{"formula": "Y2Ru2O7", "sg": "Fd-3m", "case": "-0.5% uniaxial strain along [001]", "xc": "PBEsol", "remark": "doubtful", "strain energy Es [meV per atom]": 0.228, "uniaxial stress (tension positive) [GPa]": -1.165}
{"formula": "Ru7PtNi2", "sg": "P3m1, No. 156", "xc": "TM", "remark": "doubtful: it includes the strain energy of another functional's geometry", "formation energy from the elements [eV/atom]": 0.1}